Calculated properties

We ran rev-vdW-DF2 on additional N adatom on Rh(111) already carrying 6.0 N atoms/nm² (1.01 nm² surface supercell) (remark: the layer rearranges into a lower form than its reference) and found that its shortest bond from adsorbate N to surface Rh is 1.85 Å.